{"formula": "gas-phase dissociation ZrCpF2 → ZrF2 + Cp", "xc": "CCSD(T)//ωB97X-D3(BJ)", "remark": "not checked against measurements; a ground state's spin is unsure", "bond dissociation energy at 0 K [eV]": 4.77}
{"formula": "gas-phase dissociation Sc(vinyl)3 → Sc(vinyl)2 + C2H3", "xc": "B2GP-PLYP-D3(BJ)//ωB97X-D3(BJ)", "remark": "not checked against measurements", "bond dissociation energy at 0 K [eV]": 3.69}
{"formula": "the gas-phase dissociation ScH(NMe2)2 → ScH(NMe2) + NMe2", "xc": "r2SCAN-D4//ωB97X-D3(BJ)", "remark": "not checked against measurements", "bond dissociation energy at 0 K [eV]": 3.68}
{"formula": "the gas-phase dissociation MoCl5(hmds) → MoCl5 + hmds", "case": "hmds: bis(trimethylsilyl)amido", "xc": "ωB97M-V//ωB97X-D3(BJ)", "remark": "not checked against measurements; the double hybrid and the other functionals disagree", "bond dissociation energy at 0 K [eV]": 1.33}
{"formula": "gas-phase dissociation Cu(nacnac)(N2) → Cu(N2) + nacnac", "case": "nacnac: N,N'-dimethyl-2,4-pentanediiminato", "xc": "r2SCAN-D4//ωB97X-D3(BJ)", "remark": "not checked against measurements; a ligand is only loosely held, with no true bond", "bond dissociation energy at 0 K [eV]": 4.59}
{"formula": "gas-phase dissociation LaCl2(OEt) → LaCl(OEt) + Cl", "xc": "B2GP-PLYP-D3(BJ)//ωB97X-D3(BJ)", "remark": "not checked against measurements", "bond dissociation energy at 0 K [eV]": 5.24}
{"formula": "the gas-phase dissociation MgCpCl → MgCp + Cl", "xc": "CCSD(T)//ωB97X-D3(BJ)", "remark": "not checked against measurements", "bond dissociation energy at 0 K [eV]": 4.87}
{"formula": "the gas-phase dissociation Mg(NH2)(NHtBu) → Mg(NH2) + NHtBu", "xc": "PBE0-D3(BJ)//ωB97X-D3(BJ)", "remark": "not checked against measurements", "bond dissociation energy at 0 K [eV]": 3.12}